Compound  Symmetry  Case  Functional  Result
ordered Al0.25Ga0.75N  -  free-standing 2D crystal  HSE  ionization potential (IP) 6.01 eV
aluminum nitride AlN  -  thin (110)-oriented layer, about 11 Å thick, with B for the outermost Al  PW91  calculated bandgap energy 1.24 eV
Co  Fm-3m  (110) surface, 5.0 Å film  DFT-LDA  total magnetic moment per atom 1.67 μB/atom
beta-AlGaO3  -  -  MACE-MPA-0+D3(BJ) (machine-learned potential)  volume per atom 10.2 Å^3/atom